First-principles data

Q: What does HSE give for the (100) surface of LaMn2SiN [Cmcm] (7.6 Å film) (remark: not the ground state)?
A: The net spin moment is 1.32 Bohr magnetons per atom.